Simulation summary

## Pb3Cu2O5 in No. 71
r²SCAN results
V/N: 14.6 Å3/atom

## Pt2PdFe9 in No. 123, -1.5% uniaxial strain along [001], other dimensions held
GGA-PBEsol results
density of states N(E) averaged over approximately E_F ± 0.4 eV: 1.218 states/eV per atom
spin polarization ratio near the Fermi energy: -31.54 %
largest single-site spin moment (m_max): 2.640 Bohr magnetons

## WMoSSe3 in No. 6, +1.6% uniaxial strain along [010]
r2SCAN+D3(BJ) results
longest Mo bond length in the first coordination shell: 2.537 angstrom
average transverse strain: -0.297 %

## ScCuAlSn in No. 47
r²SCAN results
B_0: 92 GPa

## Hf3Ti2In3 in No. 71, +3.6% shear strain between [001] and [100]
N12 results
density of states N(E) averaged over approximately E_F ± 0.2 eV: 0.845 states/eV per atom

## Ni2AgCu2In in No. 156
GGA-PBEsol results
ΔE_f: 0.04 eV/atom

## HfZrTi2Ni4Si4 in No. 8, +2.4% uniaxial strain along [100]
GGA-PBEsol results
density of states N(E) averaged over approximately E_F ± 0.4 eV: 0.704 states/eV per atom
strain energy E_s: 1.642 meV per atom
uniaxial tensile stress (negative in compression): 1.950 GPa

## BaRuPF in No. 129
GGA-PBEsol results
ΔE_f: -2.07 eV/atom